First-principles data

Zn_6 on clean Ti-terminated TiN(111) (unreacted on the surface) was studied in DFT (PBEsol) (remark: the same calculation in r2SCAN+rVV10 missed its lab check; a larger cell may hold a lower, longer shape; the slab's magnetism may be an artefact), where its energy of the heaped or upright form less the flat-lying form equals 0.86 eV.